formula & symmetry & system & functional & remark & magnetic moment [μ_B/atom] \\
\hline
RuAlCl6 & R-3m & +2% uniaxial strain along [0001], other dimensions held & r2SCAN & not the ground state & 0.00 \\
Na2MnSnS4 & I-4 & +2% biaxial strain in the (001) plane & PBEsol & doubtful: it relaxed to a cell whose proportions differ from the given one's by over 8% & 0.00 \\